Simulation summary

Task: estimate the r²SCAN result for BaAg2VSeS3 (space group P1).
Answer: C45 -0.4 GPa, C46 -2.6 GPa and C56 1.8 GPa

Task: estimate the r²SCAN result for the La-Fe-Ga compound La3Fe3Ga (space group Cmcm, no. 63).
Answer: nearest-neighbour spacing d(Fe–Fe) 2.48 Å, shortest Fe–Ga distance 2.57 Å and shortest La–Fe distance 2.97 Å

Task: estimate the HSE result for C30H36Cl4Mn2N6 (space group P-1, no. 2).
Answer: calculated E_gap 3.59 eV

Task: estimate the r²SCAN result for BiAc2HO (space group I-4m2, no. 119).
Answer: solar absorptance αs (opaque) 66 %, T_lum (film thickness 10 nm) 37 %, spectral extent of optical hyperbolicity 0.00 eV and ⟨ε2^inter⟩ (800–2500 nm) 1.3